DFT results

Task: estimate the PBEsol result for the twin boundary on the (413) plane in C11b MoSi2 (remark: not checked against measurements).
Answer: γGB 2.190 J/m^2

Task: estimate the RPBE result for the (31-41) twin in hcp Ru (remark: the same calculation in r2SCAN missed its lab check).
Answer: γGB 1.850 J/m^2

Q: What does RPBE give for the Σ59 (553)[1-10] symmetric tilt grain boundary in CsCl-type IrAl (remark: not checked against measurements)?
A: The γGB is 1.213 J/m^2.

Q: What does r2SCAN give for the Σ67 (337)[1-10] symmetric tilt grain boundary in fcc Cu (remark: this method missed its lab check; a lower structure may exist; may depend on the cell's size)?
A: The γGB is 0.664 J/m^2 and the ΔV/A is 0.12 Å.

Q: What does PBEsol give for Σ3 (110)/(114)[1-10] asymmetric tilt grain boundary in fcc Au (remark: the same calculation in r2SCAN missed its lab check; sensitive to the k-points)?
A: The γGB is 0.267 J/m^2.

Task: estimate the PBEsol result for the Σ3 (33-2)/(-1 -1 14)[1-10] asymmetric tilt grain boundary in bcc W (remark: the same calculation in r2SCAN missed its lab check).
Answer: γGB 1.574 J/m^2

Q: What does r2SCAN give for the Σ21 (4-21)[11-2] symmetric tilt grain boundary in rock-salt MgO (remark: not checked against measurements)?
A: The γGB is 2.379 J/m^2 and the ΔV/A is 1.06 Å.

Q: What does RPBE give for the Σ57 (227)[1-10] symmetric tilt grain boundary in bcc Mo (remark: the same calculation in r2SCAN missed its lab check)?
A: The γGB is 1.964 J/m^2.

Task: estimate the PBEsol result for the Σ57 (227)[1-10] symmetric tilt grain boundary in fcc Ir (remark: the same calculation in r2SCAN missed its lab check).
Answer: γGB 1.503 J/m^2

Task: estimate the PBEsol result for the symmetric Σ25 (534) [11-2] tilt boundary in bcc niobium (remark: the same calculation in r2SCAN missed its lab check; may depend on the cell's size).
Answer: γGB 1.129 J/m^2

Q: What does PBEsol give for the (121) twin boundary in TiSi2 with the C54 structure (a < b < c) (remark: not checked against measurements)?
A: The γGB is 1.298 J/m^2.

Q: What does RPBE give for the (11-21)[1-100] symmetric tilt grain boundary in hcp Zr (remark: the same calculation in r2SCAN missed its lab check)?
A: The γGB is 0.243 J/m^2.